Calculated properties

According to PET-OMat-S (machine-learned potential), Ni2GaAs (Pmn21, #31) has a formation energy of -0.32 eV per atom.

At the DFT (LDA) level, Ge2Sc2Se5 (P-3m1, #164) (remark: doubtful: it includes the strain energy of another functional's geometry) shows a formation energy of -1.00 eV per atom.